Simulation summary

| compound | symmetry | functional | result |
|---|---|---|---|
| HCuTlSO5 | P21/m | r²SCAN0 | calculated highest occupied to lowest unoccupied eigenvalue gap 5.181 eV; highest spin moment of any atom 0.802 μB |
| Sc4Y4As4BiSb3 | R3m | PBEsol | Hill shear modulus 42.79 GPa; aggregate Young's modulus Y (VRH) 108.2 GPa; second-order elastic constant C11 127.2 GPa; second-order elastic constant C12 41.33 GPa; second-order elastic constant C13 58.32 GPa; second-order elastic constant C33 116.5 GPa |